Computed values

[PBEsol] Pd7Sn8 (space group P2/m, No. 10): ΔE_f = -0.5 eV atom⁻¹
[r2SCAN+D3(BJ)+SOC] Au7Ag5 (space group C2/m, No. 12) (remark: doubtful: it includes the strain energy of another functional's geometry): ΔE_f = -0.1 eV atom⁻¹
[PET-MAD-S 1.6+D3(BJ) (machine-learned potential)] BiSbTe3 (space group Pmn2_1, No. 31), two-dimensional crystal, 1L nanosheet: ΔE_f = -0.1 eV atom⁻¹
[HSE06] beta-BiNbO4: ΔE_f = -2.1 eV atom⁻¹
[r2SCAN] RuIr3Si2 (space group Pmc2_1, No. 26): ΔE_f = -0.5 eV atom⁻¹
[r2SCAN] Ba3NbFe2O9 (space group P-3m1, No. 164) (remark: doubtful): ΔE_f = -2.6 eV atom⁻¹
[LDA] SnTaVS6 (space group Cm, No. 8) (remark: doubtful: it includes the strain energy of another functional's geometry): ΔE_f = -0.9 eV atom⁻¹
[PBEsol] Au3Cu3Ga (space group P6_3/m, No. 176): ΔE_f = -0.1 eV atom⁻¹
[SevenNet-0 (machine-learned potential)] Mg3Pd (space group P6_3/mmc, No. 194): ΔE_f = -0.4 eV atom⁻¹
[MACE-MPA-0 (machine-learned potential)] LaSc3Al4O12 (space group Im-3m): ΔE_f = -3.1 eV atom⁻¹
[r2SCAN] Sr2AgPdAu8 (space group P-6m2, No. 187): ΔE_f = -0.5 eV atom⁻¹
[LDA] Sr2TaNbN2O4 (space group I4, No. 79) (remark: doubtful: it includes the strain energy of another functional's geometry): ΔE_f = -2.7 eV atom⁻¹